Calculated properties

[r2SCAN meta-GGA] rhombohedral C3 In4 (space group R3̄m): density of states within about 0.2 eV of the Fermi energy = 0.025 states/eV per atom